Simulation summary

| formula | symmetry | system | functional | remark | result |
|---|---|---|---|---|---|
| W₂SSe₃ | #10 | nanosheet, 2-layer stack | HSE06@PBE | - | calculated band gap 1.81 eV |
| Rb4STe | R-3m | neutral Rb vacancy (4-fold site), 24-atom cell | r2SCAN | - | net spin moment of the cell 1 μB; largest spin moment on one atom 0.139 μB |
| InGaSe₂ | - | nanosheet | PBEsol | - | lattice constant a 3.862 Å; mean distance to the nearest neighbour 2.553 Å; height between the outermost atoms 5.088 Å; mean distance from Ga to its 4 nearest neighbours 2.525 Å |
| Mg₄HfN₄ | #215 | neutral Hf_{Mg} (site 1 of 2), periodic cell with 36 atoms | PBEsol | - | mean outward shift of the defect site's first shell of neighbours -0.033 Å; largest shift of a host atom 0.112 Å |
| Al₃Ni₂ | #166 | (0001)-oriented surface, d_slab = 9.9 Å | AM05 | - | work function 4.07 eV |
| 1T-NiTe₂ | - | (112̄0)-oriented surface, d_slab = 5.8 Å | r2SCAN | - | density of states within about 0.2 eV of the Fermi level 0.695 states/eV per atom |
| Rb₄SrMgZn₂F₁₂ | #139 | - | PBEsol | - | energy of mixing from Rb2MgZnF6 and Rb2SrZnF6 in the P4/mmm structure -16.30 meV/atom |
| 3C-AlN | - | neutral V_{N}, periodic cell with 54 atoms | r2SCAN | - | mean outward shift of the defect site's first shell of neighbours -0.003 Å; largest shift of a host atom 0.004 Å |
| TiSiO₄ | #150 | Ga_{Si}, 1 out of 6 | PBEsol | - | substitution energy 5.59 eV |
| KLiTe | #129 | Co_{Li}, doped with 25% cobalt and biaxially strained by +1.5% in the (001) plane | LDA | - | net spin moment of the cell 2 μB; largest spin moment on one atom 1.631 μB |
| Li4NiPdAs4 | C2/m | - | PBEsol | - | lattice constant a 12.59 Å; lattice constant b 5.370 Å; lattice constant c 5.057 Å; density 4.786 g/cm³; mean distance to the nearest neighbour 2.519 Å; β of the conventional cell 91.03 ° |
| ThPd₂Si₂ | #139 | (100)-oriented surface, d_slab = 4.2 Å | PET-OMat-S (machine-learned potential) | - | surface energy 1.49 J/m2 |
| Zn3S2Se | Cm | - | Stillinger-Weber (force field) | - | volume 21.0 Å³/atom |
| CNH₆F | #160 | nanosheet, layer count 1 | LDA | doubtful | ionization energy 8.15 eV |
| ThCo₂Si₂ | #139 | - | LDA | doubtful: the average over energy may be far from the value at the Fermi level itself, and can even change the other way | spin polarisation near the Fermi level 9.45 % |
| Al₅Sb₄Bi | #119 | neutral Alᵢ, 50-atom supercell, elemental reference states | vdW-DF-C09 | doubtful: it includes the strain energy of another functional's geometry | defect formation energy 1.88 eV |
| NiAu | P4/mmm | (110) surface, 10.4 Å film | PBE | - | net moment 0.19 μB/atom |
| Mg4S3Te | Pm | - | PBEsol | - | energy of formation -1.26 eV/atom |
| CsKSnCl₆ | #216 | (110)-oriented surface, d_slab = 11.1 Å | PBE0@PBE | - | calculated smallest direct gap 4.757 eV |
| HgCdSTe | R3m | (11-20) surface, 8.7 Å film | revPBE | - | calculated band gap 1.22 eV |
| fcc Au | - | (111)-oriented surface, d_slab = 4.7 Å | PW91 | doubtful | density of states within about 0.2 eV of the Fermi level 0.305 states/eV per atom |
| AlIn₃P₂Sb₂ | #8 | - | PBE | - | mean distance from In to its 4 nearest neighbours 2.703 Å; mean distance from Al to its 4 nearest neighbours 2.617 Å |
| PbCdTe2 | R-3m | - | r2SCAN | doubtful | density of states within about 0.4 eV of the Fermi level 0.092 states/eV per atom |
| Hf2TiN3 | R32 | - | MS2 | doubtful: it includes the strain energy of another functional's geometry | energy of mixing from TiN and HfN in the P-6m2 structure 2.424 meV/atom |